When a (0001) film of TaGe2 (about 11 Å thick, with Al for the outermost Ge) is calculated with PBE, the density of states N(E) averaged over approximately EF ± 0.2 eV is 0.601 states/eV per atom.
We ran PBEsol on the Ge_P defect (site 1 of 6) in NbTaP2 [Cm, monoclinic] (16.7% Ge) and found that its lattice parameter along the a axis is 15.18 Å, its b is 3.305 Å, its c is 10.15 Å, its average distance from the impurity site to the 6 nearest atoms is 2.605 Å and its change in cell volume per atom is 1.853 %.